1. MgIn<sub>2</sub>HfO<sub>6</sub> (space group R-3), on the lattice of MgLa2HfO6: GGA-PBEsol G<sub>H</sub> 55.72 GPa, Young's modulus (Voigt–Reuss–Hill average) 140.5 GPa, elastic tensor component C<sub>11</sub> 204.1 GPa, elastic tensor component C<sub>12</sub> 85.83 GPa, elastic tensor component C<sub>13</sub> 43.65 GPa
2. ordered LaRh<sub>2</sub>Ga<sub>0.5</sub>Al<sub>1.5</sub> (space group P-4m2): r²SCAN elastic tensor component C<sub>33</sub> 170.6 GPa, elastic tensor component C<sub>44</sub> 27.75 GPa, ν<sub>H</sub> 0.371, longitudinal wave velocity of the polycrystalline aggregate 4.734 km/s, polycrystalline transverse sound velocity 2.145 km/s, Debye temperature from elastic constants 270.5 K
3. C<sub>12</sub>H<sub>12</sub>N<sub>2</sub>Se<sub>2</sub> (space group P-1), at 3 GPa: B3PW91 computed bandgap 3.25 eV
4. Ba2Sc2O5 (space group P4/mmm), at 9 GPa: HSE06 relative change in volume ΔV/V<sub>0</sub> -6.647 %